r²SCAN gives Cd₃Al₃Sb₂AsSe₃ [Cm] a mean atomic volume of 27.7 A^3/atom.
HSE predicts that La2Fe2Al2C [C2/m] (+0.8% biaxial strain in the (001) plane) has a mean atomic volume of 19.3 A^3/atom.
r²SCAN gives NiPb₄ intermetallic [Fmmm] a mean atomic volume of 27.5 A^3/atom.
r²SCAN predicts that La2BiO2 [I4/mmm] (-0.8% biaxial strain in the (001) plane) has a mean atomic volume of 23.5 A^3/atom.